We ran PBE0-D3(BJ) on r2SCAN+rVV10 geometries on the reaction In-O + H2O → In-OH + H-O of one molecule with one In-O bond in non-crystalline InGaZnO4 (at one 2.1 Å bond picked for a low product, with the attacked In bonded to 5 O, and the leaving O to 2 In and 2 Zn at angles of 101°, 119° and 128° to the bond) (remark: a learned potential made the glass) and found that its computed gap of the cell at Γ (before the molecule comes) is 3.34 eV. When the reaction Si-N + H2 → Si-H + H-N of one molecule with one Si-N bond in amorphous SiBCN (hydrogen content 8 at.%, cell composition Si28B24N54C8H10) (at one 1.82 Å bond chosen for a low-lying TS, where the attacked Si has 4 N neighbors and the leaving N has 1 B and 2 Si, at 78° and 136° to the bond) is calculated with r2SCAN+rVV10 (remark: the glass is a bond-switching model; this glass's gap and easiest reactions may be those of defects; the molecule splits at another bond first), the computed gap of the cell at Γ (in the product) is 2.61 eV. We ran PBE0-D3(BJ) on r2SCAN+rVV10 geometries on the reaction Si-N + H2O → Si-OH + H-N of one molecule with one Si-N bond in amorphous Si36N22C28H54 (SiCN:H, [H] = 39 at.%) (at one representative 1.72 Å Si–N bond, attacked Si coordinated by 3 N and 1 C, leaving N by 1 H and 2 Si at 118° and 128° to that bond) (remark: the glass is a bond-switching model; leaves out any barrier to the bond's final parting) and found that its computed gap of the cell at Γ (at the transition state) is 5.26 eV. When the reaction P-O + HF → P-F + H-O of one molecule with one P-O bond in glassy phosphosilicate network of composition Si32P4O74 with 0.125 P atoms per Si (attack at the P of one PO4 unit, 1.59 Å bond picked for low final-state energy, leaving O shared by 2 P with a bridging angle of 132°) is calculated with PBE0-D3(BJ) on r2SCAN+rVV10 geometries (remark: the glass is a bond-switching model), the computed gap of the cell at Γ (before the molecule comes) is 7.79 eV, the computed gap of the cell at Γ (with the molecule beside it, before it reacts) is 7.81 eV and the computed gap of the cell at Γ (in the product) is 7.43 eV. We ran r2SCAN+rVV10 on the reaction Si-O + HF → Si-F + H-O of one molecule with one Si-O bond in low-k organosilicate glass (SiCOH) with a 2:3 CH3:Si ratio (Si27C18O45H54 supercell) (a single 1.64 Å bond, picked for its low TS energy, between the attacked Si (bound to 3 O, 1 C) and the leaving O (bound to 2 Si, bond angle 127°)) (remark: the glass is a bond-switching model) and found that its computed gap of the cell at Γ (before the molecule comes) is 6.12 eV, its computed gap of the cell at Γ (with the molecule beside it, before it reacts) is 6.07 eV, its computed gap of the cell at Γ (at the transition state) is 6.08 eV and its computed gap of the cell at Γ (in the product) is 6.03 eV. We ran PBE0-D3(BJ) on r2SCAN+rVV10 geometries on the reaction P-O + H2 → P-H + H-O of one molecule with one P-O bond in BPSG oxide with atomic ratios B/Si = 3/14 and P/Si = 2/14 (simulation cell Si28B6P4O75) (one scissile bond (1.58 Å, chosen for a low TS), attacked P center bound to 4 O, leaving-group O to 1 P and 1 Si at 122° to the scissile bond) (remark: the glass is a bond-switching model; the highest of 3 saddles; the H passes by way of another atom; a higher saddle may lie on the way) and found that its computed gap of the cell at Γ (at the transition state) is 7.54 eV. When the reaction Si-C + H2 → Si-H + H-C of one molecule with one Si-C bond in a-SiC:H with 42 at.% H (modeled as Si40C44H60) (for cleavage of one typical Si–C bond of length 1.89 Å, Si center bound to 4 C, departing C bound to 2 H and 2 Si, angles at C of 105°, 107° and 115° to the bond) is calculated with PBE0-D3(BJ) on r2SCAN+rVV10 geometries (remark: the glass is a bond-switching model), the computed gap of the cell at Γ (before the molecule comes) is 4.32 eV, the computed gap of the cell at Γ (with the molecule beside it, before it reacts) is 4.32 eV and the computed gap of the cell at Γ (in the product) is 4.32 eV. We ran PBE0-D3(BJ) on r2SCAN+rVV10 geometries on the reaction Si-H + H2O → Si-OH + H2 of one molecule with one Si-H bond in Si-rich a-SiN:H with 13 at.% H (Si52N56H16 model) (at one 1.49 Å bond picked as typical, with the attacked Si bonded to 1 H, 1 N and 2 Si, and the leaving H to 1 Si) (remark: the glass is a bond-switching model) and found that its computed gap of the cell at Γ (before the molecule comes) is 4.08 eV, its computed gap of the cell at Γ (with the molecule beside it, before it reacts) is 4.09 eV, its computed gap of the cell at Γ (at the transition state) is 4.00 eV and its computed gap of the cell at Γ (in the product) is 4.06 eV.